Computed values

## AlCuNi (F-43m, No. 216)
DFT-PBEsol results
ρ_calc: 5.977 g/cc
mean nearest-neighbor separation: 2.379 angstrom
a: 5.494 angstrom
average nearest-neighbor distance at the 4-coordinate Ni site: 2.379 angstrom

## CoMnHf2 (I4/mmm, No. 139)
DFT-PBEsol results
ρ_calc: 13.08 g/cc
mean nearest-neighbor separation: 2.687 angstrom

## HgCd4Se5 (R3m, No. 160)
DFT-PBEsol results
ρ_calc: 6.110 g/cc
mean nearest-neighbor separation: 2.640 angstrom
a: 4.317 angstrom
c: 52.79 angstrom
average nearest-neighbor distance at the 4-coordinate Se site: 2.642 angstrom

## TiSnBa2O6 (Fm-3m, No. 225), +1% biaxial strain in the (001) plane
DFT-PBE results
ρ_calc: 6.393 g/cc
mean nearest-neighbor separation: 2.191 angstrom
distance from oxygen to the closest atom in its first coordination shell: 1.980 angstrom
first-shell O bond distance (max.): 2.123 angstrom
strain component in the direction normal to (001): -0.674 %

## WTa3C4 (C2/c, No. 15)
DFT (LDA) results
ρ_calc: 15.25 g/cc
mean nearest-neighbor separation: 2.177 angstrom
a: 10.72 angstrom
lattice parameter b: 6.215 angstrom
c: 5.369 angstrom
conventional unit-cell parameter β: 109.5 deg

## BaSrHf2O6 (P4/mmm)
DFT-PBEsol results
ρ_calc: 8.019 g/cc
mean nearest-neighbor separation: 2.224 angstrom
a: 4.125 angstrom
c: 8.249 angstrom
average nearest-neighbor distance at the 12-coordinate Sr site: 2.891 angstrom

## LaFeO3 (Pm-3m)
DFT-PBEsol results
ρ_calc: 7.292 g/cc
mean nearest-neighbor separation: 2.063 angstrom
a: 3.809 angstrom
average nearest-neighbor distance at the 6-coordinate Fe site: 1.905 angstrom
observed: LaFeO3 (perovskite, Pnma): density = 6.631 g/cm³ (from unit-cell volume)

## SnZnCu2S3Se (P1, No. 1), P1 order with 42% unlike pairs
DFT (r2SCAN) results
ρ_calc: 4.902 g/cc
mean nearest-neighbor separation: 2.334 angstrom
a: 6.710 angstrom
lattice parameter b: 6.717 angstrom
c: 7.752 angstrom

## zinc indium sulfide (Ama2, No. 40)
DFT (r2SCAN) results
ρ_calc: 4.147 g/cc
mean nearest-neighbor separation: 2.401 angstrom
a: 7.784 angstrom
lattice parameter b: 7.773 angstrom
c: 11.20 angstrom
observed: ZnIn2S4 (layered hexagonal): density = 4.38 g/cm³

## Ga6ScLuN8 (C2/m, No. 12)
DFT (r2SCAN) results
ρ_calc: 7.552 g/cc
mean nearest-neighbor separation: 2.058 angstrom
a: 9.472 angstrom
lattice parameter b: 4.446 angstrom
c: 8.862 angstrom
conventional unit-cell parameter β: 117.9 deg

## Os2KS6 (Fd-3m, No. 227)
DFT-PBE results
ρ_calc: 4.682 g/cc
mean nearest-neighbor separation: 2.472 angstrom
a: 12.02 angstrom
average nearest-neighbor distance at the 6-coordinate K site: 3.526 angstrom

## cadmium orthosilicate (I4/mmm, No. 139)
DFT-PBE results
ρ_calc: 6.921 g/cc
mean nearest-neighbor separation: 1.954 angstrom
a: 3.559 angstrom
c: 12.01 angstrom
first-shell ⟨d⟩ at the Cd site: 2.306 angstrom

## Ga3In2P5 (C2, No. 5)
DFT-PBE results
ρ_calc: 4.298 g/cc
mean nearest-neighbor separation: 2.425 angstrom
a: 12.67 angstrom
lattice parameter b: 5.689 angstrom
c: 8.963 angstrom
conventional unit-cell parameter β: 134.7 deg

## Nb3TaP4 (C2/m, No. 12)
DFT-PBEsol results
ρ_calc: 7.612 g/cc
mean nearest-neighbor separation: 2.457 angstrom
a: 11.77 angstrom
lattice parameter b: 3.532 angstrom
c: 6.199 angstrom
conventional unit-cell parameter β: 98.88 deg

## Ag2ClI (Amm2, No. 38)
rev-vdW-DF2 results
ρ_calc: 6.514 g/cc
mean nearest-neighbor separation: 2.885 angstrom
a: 4.059 angstrom
lattice parameter b: 3.922 angstrom
c: 12.11 angstrom
first-shell ⟨d⟩ at the Ag site: 3.050 angstrom

## VW2Ge2Si4 (C2/m, No. 12)
DFT (r2SCAN) results
ρ_calc: 9.100 g/cc
mean nearest-neighbor separation: 2.586 angstrom
a: 12.08 angstrom
lattice parameter b: 4.552 angstrom
c: 4.571 angstrom
conventional unit-cell parameter β: 100.9 deg